Simulation summary

formula, case, theory, remark, result
decomposition of surface-bound MoOCl₃ to surface-bound MoCl₃ and O on Mo(110) with 10.7 coadsorbed NH per nm², A = 1.12 nm², rev-vdW-DF2, "this method missed its lab check on clean surfaces' barriers; the layer rearranges into a higher form than its reference, and a lower one may exist; further bonds break past the saddle", "energy of the transition state relative to the gas-phase reactant -1.67 eV; energy of the transition state less that on the clean surface, both relative to the gas 3.13 eV"
SiH₄* → SiH₃* + H* on Ir(211) precovered with 14.6 F/nm², A = 1.09 nm², rev-vdW-DF2, "this method missed its lab check on clean surfaces' barriers; the layer has a lower arrangement that the search missed; counts from the reactant's rearranged layer; the top may be too high, as its layer is in a higher form than the reactant's; the barrier may be too low, as DFT didn't follow the whole path; any barrier to entering the layer is left out", energy of the transition state relative to the gas-phase reactant 0.11 eV
reaction Rh(CH2CHCHCH2)(Cp)* → Rh(CH2CHCHCH2)* + (Cp)* on Rh(111) precovered with 5.7 NH per nm², A = 1.57 nm², RPBE//rev-vdW-DF2, -, "energy of the transition state relative to the gas-phase reactant 1.62 eV; energy of the transition state less that on the clean surface, both relative to the gas 2.22 eV"
surface reaction Al(CH₃)₃(ads) → Al(CH₃)₂(ads) + CH₃(ads) on Ru(101̄5) at an initial CH₃ coverage of 7.4 nm⁻², A = 1.35 nm², RPBE//rev-vdW-DF2, "the layer rearranges into a higher form than its reference, and a lower one may exist; any barrier to entering the layer is left out", energy of the transition state relative to the gas-phase reactant 1.37 eV